PBEsol, with the gap widened to HSE06's gives cubic Ra-Ag-Bi compound Ra2AgBi (space group Fm-3m) (carriers: holes) a high-frequency dielectric constant with the band gap corrected to the HSE06 value of 24.5 and a static dielectric constant ε0 with a scissor correction to the HSE06 gap of 38.8.
DFT-r2SCAN predicts that monoclinic lithium zinc oxide (Li4Zn3O5) (space group C2) has an average volume per atom of 10.0 Å³/atom.
a learned potential, which relaxed it where DFT didn't gives BaIrSi (space group Pnma) a MLIP equilibrium volume V0 of 26.35 Å³/atom, a ML-potential formation energy at its own relaxed geometry of -0.583 eV/atom and a MLIP E_hull (MLIP-relaxed structure) of 138 meV per atom.
DFT-r2SCAN gives ScNbSn (space group P63/mmc) a ΔEf of -0.22 eV/atom.
DFT-HSE06 predicts that trigonal HfSb2O6 (space group P3) has a computed smallest direct gap of 2.95 eV.
DFT-PBEsol predicts that Th2B3C2 (space group Cmmm) has an average volume per atom of 13.1 Å³/atom.
DFT-r2SCAN predicts that Ti2ZnN (space group P63/mmc) has a magnetization M of 0.00 μ_B/atom.
anisotropic Eliashberg theory in PBEsol gives SrLa5Cd2 (space group P4/mmm) a superconducting transition temperature from anisotropic Eliashberg theory of 7.7 K.
DFT-r2SCAN predicts that tetragonal BaO2 (space group I4/mmm) has an electron effective mass for density of states calculations of 0.66 mₑ, a minimum directional electron effective mass of 0.44 mₑ, a m*e along the heaviest axis of 1.57 mₑ, a splitting between the lowest and next conduction bands at the conduction band minimum of 2.29 eV, a hole DOS mass of 6.21 mₑ and a hole effective mass in the lightest direction of 1.48 mₑ.
r2SCAN with independent particles and HSE06's gap predicts that orthorhombic GeS2 (space group Pnma) (gap: HSE06, wavelength: 589, thickness: 500) has a variation of the optical absorption onset with polarisation of 0.64 eV, an absorption coefficient at 589 nm of 0.00 per μm, a theoretical maximum solar cell efficiency for a film 500 nm thick of 6.0 % and an ε∞ (IPA) of 5.37.
a learned potential gives orthorhombic K-Cd compound KCd2 (space group Imma) an energy of the lowest competing structure found in a search relative to this crystal (both relaxed with a machine-learning potential, not DFT) of -16 meV per atom.
DFT-r2SCAN gives tetragonal bismuth thorium nitride (BiTh2N2) (space group I4/mmm) a crystal density of 9.94 g/cm3, an E_hull (compound itself excluded from the hull) of -171 meV per atom, an E_coh of 6.47 eV/atom and a D(EF) of 0.16 per eV per atom. Experimentally, BiTh2N2 (I4/mmm) has a density of 10.3 g/cm³ ((Na0.25Bi0.75)2O2Cl type, X-ray density).